When a surface Ga atom (bonded to 5 O; 1.6 Å below the adsorbate-free surface's top heavy atom) beside the adsorbed product of the step O-H* + Si2Cl6 → O-Si(SiCl3)Cl2* + HCl (SiCl3 = trichlorosilyl) on β-phase Ga2O3 (010) facet with a hydroxyl layer of 5.8 terminally bound and 5.8 bridge-bonded OH per nm² (coverage = 0.73/nm2) is calculated with r2SCAN+rVV10 (remark: the product may have lower forms), the smallest bond length d(Ga–O) is 1.84 Å and the maximum bond distance r_max(Ga–O) is 2.10 Å.